First-principles data

U3AsP3 (space group Cc), species: Zr, start: crystal; r2SCAN meta-GGA; energy given off on taking up solid Zr: 2.82 eV per Zr atom; mass of Zr taken up in step 1 relative to initial sample mass: 5.2 %